DFT results

amorphous Al2O3 with 7.2 OH per nm², MoCl5 adsorbed on a full inhibitor layer of aniline (bound by aniline + OH* → C6H6N* + H2O; 4.5 per nm²), less one molecule per cell,, 1.11 nm² cell, gas at 10 Pa / transition-state theory on r2SCAN+rVV10 (remark: not checked against measurements; one patch of a glass that a learned potential made; the adsorbed precursor has a lower state, perhaps behind a barrier; the slab has a lower form; with estimated vibrations) / log10(equilibrium coverage) of the molecularly adsorbed species at 400 °C, as a fraction of sites and with reactions neglected: -8.0
gaseous Mn(CO)2⁺, quintet, cation of: dicarbonylmanganese / ωB97X-D3(BJ) / center–ligand internuclear distance R(Mn–C): 2.049 angstrom / angle subtended at Mn by two C atoms: 180 degrees
gaseous CoOCl, name: chlorooxocobalt / ωB97X-D3(BJ) / harmonic wavenumber of normal mode 1 of 4 in order of increasing frequency: 99 cm-1 / harmonic wavenumber of normal mode 2 of 4 in order of increasing frequency: 99 cm-1 / harmonic wavenumber of normal mode 3 of 4 in order of increasing frequency: 416 cm-1 / harmonic wavenumber of normal mode 4 of 4 in order of increasing frequency: 890 cm-1
near-interfacial V_O defect with one F atom added, a-Al2O3 on a-InGaZn4O7, z = 6.4 Å into amorphous InGaZn4O7, with z = 0 at interface 1 / HSE (remark: one site in one model; a lower structure may be missing; not checked against measurements) / energy required to remove the F atom to a free atom, with the Fermi level at the VBM of amorphous InGaZn4O7: 3.09 eV / binding energy Eb referenced to an isolated F atom, positive for a bound state, for the Fermi level at the middle of the amorphous InGaZn4O7 band gap: 4.33 eV
orthorhombic RuB2, DFT-r2SCAN optimised structure, a0 < c0 < b0 / r2SCAN+SOC + Boltzmann transport with a constant mean free path (remark: the same calculation in r2SCAN missed its lab check; a component's sign depends on the scattering that is assumed) / weak-field ordinary Hall coefficient at 295 K with the magnetic field along the a axis: -2.66 ×10⁻¹⁰ m³/C / weak-field ordinary Hall coefficient at 295 K with the magnetic field along the b axis: -0.701 ×10⁻¹⁰ m³/C / low-field ordinary Hall coeff. (295 K, B ∥ c, n-type negative): 4.23 ×10⁻¹⁰ m³/C / low-field ordinary Hall constant at 295 K, averaged over field directions (positive if hole-like): 0.289 ×10⁻¹⁰ m³/C
a single Mo adatom on W(110) with Ag in a quarter of its top layer / r2SCAN+rVV10 (remark: the added element's arrangement is assumed) / energy change when the adatom swaps with a surface atom: -2.005 eV
Cu (111), bare, reaction Hf(NMe2)4 → C8H23HfN4* + H* (by C-H scission; Hf(NMe2)4 = tetrakis(dimethylamido)hafnium) at a full inhibitor layer of methanesulfonic acid (bound by MeSO3H → CH3SO3* + ½ H2; 5.4 per nm²), supercell area of 1.48 nm² / rev-vdW-DF2//r2SCAN+rVV10 (remark: not checked against measurements; includes a rearrangement of the surface; the inhibitors move aside, over an unknown barrier; the reference layer relaxed to a lower form) / energy of the adsorbed products relative to the separated reactants: -1.32 eV
Pd5ZnSe (space group P4/mmm, #123), r²SCAN geometry / LAK / ρλ along the a axis at constant λ: 28.2 ×10⁻¹⁶ Ω m² / resistivity–mean free path product for transport along c, constant-λ approximation: 20.5 ×10⁻¹⁶ Ω m² / resistivity times electron mean free path (same λ for all states, from the directional mean of the conductivity): 25.0 ×10⁻¹⁶ Ω m²
the gas-phase reaction SeF2 + NH3 → SeF(NH2) + HF / transition-state theory on ωB97M-V//PBE0-D3(BJ) (remark: not checked against measurements; the barrier from the reactants' complex may be much higher) / base-10 logarithm of the per-molecule reaction rate in s⁻¹ at 200 °C and p(co-reactant) = 100 Pa: -8.5 / base-10 logarithm of the per-molecule reaction rate in s⁻¹ at 300 °C and p(co-reactant) = 100 Pa: -6.6 / base-10 logarithm of the per-molecule reaction rate in s⁻¹ at 400 °C and p(co-reactant) = 100 Pa: -5.3
cyclo[CH2CH2CH2CH2CH2]_ads → cyclo[CH2CH2CH2CH2CH]_ads + H_ads at the iridium (211) surface / rev-vdW-DF2 (remark: not checked against measurements) / ΔE of reaction with adsorbates at infinite separation: -0.75 eV
gaseous Ti(C5Me5)(OMe)3, name: trimethoxo(pentamethylcyclopentadienyl)titanium / ωB97M-V//ωB97X-D3(BJ) / C 2p contribution to the orbital from which the electron is removed in vertical ionisation: 72 % / Ti 3d contribution to the orbital from which the electron is removed in vertical ionisation: 10 % / H 1s contribution to the orbital from which the electron is removed in vertical ionisation: 9 % / O 2p contribution to the orbital from which the electron is removed in vertical ionisation: 8 % / hole-orbital RMS radius (vertical ionisation): 2.1 angstrom
the reaction MoF* + H* → Mo* + HF* on Si-terminated hexagonal MoSi2(10-11) / rev-vdW-DF2 (remark: this method missed its lab check; the saddle is only one stage's, and another may be higher; DFT didn't follow the whole path) / transition-state energy relative to the separately adsorbed reactants: 2.11 eV
gas-phase reaction WCl5(NH2) → WCl5 + NH2 / ωB97M-V//PBE0-D3(BJ) (remark: not checked against measurements; spin-orbit coupling is treated only roughly) / BDE at 298 K: 205.3 kJ mol⁻¹ / G(products) − G(reactants) at 298 K and 1 bar: 155 kJ mol⁻¹ / G(products) − G(reactants) at 500 K and 1 bar: 122 kJ mol⁻¹ / G(products) − G(reactants) at 700 K and 1 bar: 89 kJ mol⁻¹
isolated neutral V–Fe atom pair, lowest state found, referenced to the free atoms / scalar-relativistic Hartree-Fock (remark: not checked against measurements) / two-body interaction energy at 0.5 Å separation: 1067.8 eV / two-body interaction energy at 0.6 Å separation: 535.4 eV / two-body interaction energy at 0.7 Å separation: 284.2 eV / two-body interaction energy at 0.8 Å separation: 160.9 eV / two-body interaction energy at 0.9 Å separation: 96.29 eV / two-body interaction energy at 1 Å separation: 59.81 eV
I in place of one Ni atom 2.0 Å below the ferromagnetic Ni(111) surface / rev-vdW-DF2 / signed vertical distance of I above the clean slab's top atoms: -1.86 angstrom / off-center displacement of I: 0.14 angstrom / nearest-neighbor I–Ni distance: 2.53 angstrom / I Bader charge: 0.16 e / change in the slab's magnetic moment: -3.0 μB / greatest distance moved by a host atom: 0.24 angstrom
isolated neutral Cl–Mo atom pair, lowest state found, a positive value means Mo is the positive end of the dipole / scalar-relativistic r2SCAN / dipole moment with the atoms 1.2 Å apart: -0.64 D / dipole moment with the atoms 1.3 Å apart: 0.01 D / dipole moment with the atoms 1.4 Å apart: 0.72 D / dipole moment with the atoms 1.5 Å apart: 0.79 D / dipole moment with the atoms 1.6 Å apart: 0.93 D / dipole moment with the atoms 1.8 Å apart: 1.53 D